First-principles data

| Compound | Symmetry | Case | Method | Remark | Transition level above valence band (+1/0) [eV] | Pressure coefficient of the transition level's height above the valence band (+1/0) [meV/GPa] | Pressure coefficient of the transition level's depth below the conduction band (+1/0) [meV/GPa] |
|---|---|---|---|---|---|---|---|
| β-Ga2O3 | C2/m | Be on Ga's site next to Sn on Ga's site, in its lowest form at each charge | HSE06 | not checked against measurements | 0.83 | -6 | 52 |